First-principles data

Within RPBE-D3//r²SCAN+rVV10, CH4 adsorbed on α-cristobalite SiO2(101) with 2.4 OSiMe3 and 2.4 OH per nm² (coverage 0.61 per nm², intact) (remark: not checked against measurements; one of several forms of this termination) is found to have an adsorption energy (negative if bound) of -0.22 eV.